DFT (LDA) run on BaYbO2 (R-3m, No. 166) (remark: the magnetic order is undecided) finished: largest atomic moment = 0.21 μB, magnetisation = 0.03 T, size of the spin polarisation at Fermi level = 83 %, lead of parallel spins over the best other order = 0.0 meV per magnetic atom
DFT-r2SCAN run on Pt15TcS16 (C2/m) (remark: the magnetic order is undecided) finished: largest atomic moment = 2.08 μB, magnetisation = 0.06 T, lead of parallel spins over the best other order = 1 meV per magnetic atom
DFT-r2SCAN run on CoTe3 (Im-3, No. 204) finished: largest atomic moment = 1.54 μB, magnetisation = 0.16 T, size of the spin polarisation at Fermi level = 98 %, lead of parallel spins over the best other order = 55 meV per magnetic atom
DFT-r2SCAN run on Ni5GaTe2 (I4/mmm, No. 139) finished: largest atomic moment = 0.31 μB, magnetisation = 0.00 T, size of the spin polarisation at Fermi level = 0.00 %, lead of parallel spins over the best other order = -4 meV per magnetic atom
r²SCAN+rVV10 run on LiGdHg7Cd7Te8Se8 (P1, No. 1) (remark: the magnetic order is undecided) finished: largest atomic moment = 7.01 μB, magnetisation = 0.08 T, lead of parallel spins over the best other order = 0.0 meV per magnetic atom
DFT-r2SCAN run on Ni27Au14Ge10 (P-3, No. 147) (remark: the magnetic order is undecided) finished: largest atomic moment = 0.13 μB, magnetisation = 0.03 T, size of the spin polarisation at Fermi level = 38 %, lead of parallel spins over the best other order = 1 meV per magnetic atom
DFT-HSE06 run on AlVSiO5 (Pnma, No. 62) finished: largest atomic moment = 1.52 μB, magnetisation = 0.00 T, lead of parallel spins over the best other order = -26 meV per magnetic atom
DFT-r2SCAN run on Fe6RhPd3 (C2/m, No. 12) finished: largest atomic moment = 3.23 μB, magnetisation = 1.75 T, size of the spin polarisation at Fermi level = 48 %, lead of parallel spins over the best other order = 41 meV per magnetic atom